Computed values

At the r²SCAN level, the (001) surface of Zn3Mn2Ta4O16 (space group P1) (remark: may be polar) shows a surface energy σ of 1.03 J/m². According to r2SCAN+rVV10, the (102) surface of SnSe3 (space group P21/m) has a surface energy σ of 0.25 J/m². According to r²SCAN, the (110) surface of BaAl4Sb2O12 (space group I4/m) (remark: may be polar) has a surface energy σ of 1.88 J/m². At the r²SCAN level, the Mg8Hg3ZrS12(02-1) surface (space group P1) shows a surface energy σ of 0.47 J/m². According to r2SCAN+rVV10, the Mo3N2(10-14) surface (space group R-3m) has a surface energy σ of 3.14 J/m². At the r²SCAN level, the Ag4In3Ga(SeO4)8(42-1) surface (space group C2/m) (remark: perhaps lowered by a distortion) shows a surface energy σ of 0.36 J/m². At the r²SCAN level, the Al5As3Se3(101) surface (space group Cm) shows a surface energy σ of 0.70 J/m². At the r2SCAN+rVV10 level, the MgZn2O3(010) surface (space group Cmc2_1) shows a surface energy σ of 1.39 J/m². According to r2SCAN+rVV10, the (101) surface plane of ThGe2 (thorium digermanide) (space group Cmmm) has a surface energy σ of 1.29 J/m². At the r²SCAN level, the (113) surface of Ca3Au3In (space group Cmcm) shows a surface energy σ of 0.73 J/m². At the r2SCAN+rVV10 level, the Sc5GeTe4(01-15) surface (space group R-3m) shows a surface energy σ of 1.02 J/m². At the r²SCAN level, the L12 Pt3Sn(111) surface (space group Pm-3m) shows a surface energy σ of 1.37 J/m². According to r²SCAN, the (211) surface plane of V (vanadium) (space group Pm-3n) has a surface energy σ of 2.74 J/m². In experiments on V (bcc, Im-3m), the mean surface energy is 2.5 J/m². According to r²SCAN, the Mg16SeS15(100) surface (space group I-43m) has a surface energy σ of 1.34 J/m². According to r²SCAN, the VMoC(0001) surface (space group P3m1) has a surface energy σ of 2.71 J/m². At the r²SCAN level, the (01-11) surface of α-W2C (space group P-3m1) shows a surface energy σ of 1.81 J/m².